Calculated properties

With r²SCAN+rVV10, we obtain for Mg(NH$_3$)$_2$Br$_2$ (Pnma) a pressure derivative of the band gap of 120 meV/GPa, a theoretical change in band gap per unit volumetric strain of -2.50 eV, a theoretical dE_g^dir/d ln V of -2.50 eV and a K of 20.9 GPa.